Calculated properties

At the GLLB-SC level, Cs2TlAlCl6 (Fm-3m) (-1.5% biaxial strain in the (111) plane) (remark: doubtful) shows an electron band mass of 0.48 m_e.
According to r2SCAN, In4Al3Sb4As3 (Imm2) has a volume per atom of 29.8 Å³ per atom.
According to rev-vdW-DF2, HfZrSeO5 (Pm) (-1.5% uniaxial strain along [010]) has a volume per atom of 13.4 Å³ per atom.
According to HSE06, Hf4CO (Pmmm) (remark: doubtful: it includes the strain energy of another functional's geometry) has a ΔE_f of -1.23 eV per atom.